We ran vdW-DF-cx on orthorhombic Pd3Zn in Pmmm and found that its average vF is 3.109 10⁵ m/s.

We ran HSE06 on Sn2CuIn in P4/mmm (remark: doubtful) and found that its average vF is 11.39 10⁵ m/s.

When tetragonal CaAg2In in P4/mmm is calculated with r2SCAN (remark: doubtful), the average vF is 7.889 10⁵ m/s.

When AgCu2 in I4/mmm is calculated with r2SCAN (remark: doubtful), the average vF is 10.02 10⁵ m/s.

We ran MVS on B2 iron monosilicide (+3% (001) biaxial strain) (remark: doubtful) and found that its average vF is 1.680 10⁵ m/s.

When rhombohedral LaCu in R-3m (in the unit cell of SrCu) is calculated with r2SCAN (remark: doubtful), the average vF is 2.699 10⁵ m/s, the intraband plasma frequency ωp (isotropic average) is 2.569 eV and the intraband plasma frequency ωp (E ∥ ab) is 2.848 eV.

We ran HISS on tetragonal indium(III) antimonide in P4/nmm (remark: doubtful) and found that its average vF is 6.027 10⁵ m/s.

When BaSbAs in P3m1 is calculated with PBEsol (remark: doubtful), the average vF is 6.376 10⁵ m/s and the ρλ along the c-axis is 202.8 10⁻¹⁶ Ω m².

We ran r2SCAN on cubic Ti2MoAu in Fm-3m and found that its average vF is 3.152 10⁵ m/s, its intraband plasma frequency ωp (isotropic average) is 4.513 eV and its product of resistivity and electron mean free path, averaged over directions is 8.846 10⁻¹⁶ Ω m².

When WAl2Cu in P4/mmm (on the lattice of WPt2Cu) is calculated with SG4 (remark: doubtful), the average vF is 5.381 10⁵ m/s.

We ran MS-PBEl on tetragonal LaTi2Zn in P4/mmm (in the unit cell of LaSc2Zn) and found that its average vF is 1.715 10⁵ m/s.

When monoclinic MoCu in P21/m (in the unit cell of MoAg) is calculated with SCAN (remark: doubtful), the average vF is 4.476 10⁵ m/s.

We ran TPSS on tetragonal AuCu2In in P4/mmm (remark: doubtful) and found that its average vF is 11.32 10⁵ m/s.

We ran rMS-RPBEl on MoGeO2 in R-3m (-1% uniaxial strain along [11-20]) and found that its average vF is 6.307 10⁵ m/s.

When LiCu3 in Pm-3m (+2.4% shear strain between [110] and [001]) is calculated with LAK (remark: doubtful), the average vF is 7.789 10⁵ m/s.

When NiAs-type scandium monotelluride (-1% (11-20) biaxial strain) is calculated with PBEsol (remark: doubtful), the average vF is 3.119 10⁵ m/s.

When AgInSe2 in P3m1 is calculated with PBEsol (remark: doubtful), the average vF is 2.541 10⁵ m/s.

We ran MN15-L on cubic VPt3 in Pm-3m (-2% [111] uniaxial strain) (remark: doubtful) and found that its average vF is 2.944 10⁵ m/s.

When hexagonal CaRhP in P-6m2 is calculated with HSE06, the average vF is 5.482 10⁵ m/s.

When tetragonal Hf2RhNi in P4/mmm is calculated with MS-PBEl (remark: doubtful), the average vF is 4.120 10⁵ m/s.

We ran r2SCAN on hexagonal MgP in P-6m2 (remark: doubtful) and found that its average vF is 5.997 10⁵ m/s.

We ran PBEsol on cubic TiAu2In in Fm-3m and found that its average vF is 3.863 10⁵ m/s, its Hill shear modulus is 24.79 GPa, its Hill-averaged Young's modulus is 70.34 GPa, its elastic modulus C11 is 148.2 GPa, its elastic modulus C12 is 142.4 GPa and its elastic modulus C44 is 69.35 GPa.

When hexagonal YNiRh in P-6m2 (in the unit cell of YNiCu) is calculated with PBEsol, the average vF is 2.153 10⁵ m/s, the highest spin magnetic moment among all atomic sites is 0.000 Bohr magnetons, the intraband plasma frequency ωp (isotropic average) is 1.570 eV, the intraband plasma frequency ωp (E ∥ ab) is 1.168 eV, the unscreened plasma frequency along c is 2.160 eV and the product of resistivity and electron mean free path, averaged over directions is 72.58 10⁻¹⁶ Ω m².

We ran MS0 on tetragonal Sc2NiAl in P4/mmm (in the unit cell of Sc2NiIn) (remark: doubtful) and found that its average vF is 4.771 10⁵ m/s.